Calculated properties

| Compound | Case | Functional | Remark | Result |
|---|---|---|---|---|
| C2H6_ads → C2H5_ads + H_ads on silicon-terminated tetragonal MoSi2(112) | - | harmonic transition-state theory on RPBE//rev-vdW-DF2 | the reactant is unbound in this method, so this means little | log10 of the forward rate constant in s⁻¹ (200 °C) -3.4; log10 of the forward rate constant in s⁻¹ (300 °C) -0.9; log10 of the forward rate constant in s⁻¹ (400 °C) 0.9 |
| CHCHCHCHCCH(ads) → CHCCHCHCCH(ads) + H(ads) on the Mo(111) surface | - | harmonic transition-state theory on rev-vdW-DF2 | this method missed its lab check on barriers | log10 of the forward rate constant in s⁻¹ (200 °C) 13.0; log10 of the forward rate constant in s⁻¹ (300 °C) 13.0; log10 of the forward rate constant in s⁻¹ (400 °C) 13.0; log10 of the backward rate constant in s⁻¹ (300 °C, per site at unit coverages) 2.4 |
| dissociation of cyclo[CH2CH2CH2CHCH2CH2CHCH]* into COD* and H* on the Rh(111) surface | cod: 1,5-cyclooctadiene | harmonic transition-state theory on r2SCAN+rVV10//rev-vdW-DF2 | the same calculation in rev-vdW-DF2 missed its lab check on barriers; the slab's lower magnetic state isn't used | log10 of the forward rate constant in s⁻¹ (200 °C) 8.8; log10 of the forward rate constant in s⁻¹ (300 °C) 9.6; log10 of the forward rate constant in s⁻¹ (400 °C) 10.1; log10 of the backward rate constant in s⁻¹ (300 °C, per site at unit coverages) 4.8 |
| NH3* + Cl* -> NH2* + HCl* on Al/Ni-terminated NiAl (110) | - | harmonic transition-state theory on optB88-vdW//rev-vdW-DF2 | the same calculation in rev-vdW-DF2 missed its lab check on barriers | log10 of the forward rate constant in s⁻¹ (200 °C, per site at unit coverages) -1.6; log10 of the forward rate constant in s⁻¹ (300 °C, per site at unit coverages) 0.8; log10 of the forward rate constant in s⁻¹ (400 °C, per site at unit coverages) 2.4; log10 of the backward rate constant in s⁻¹ (300 °C, per site at unit coverages) 9.6 |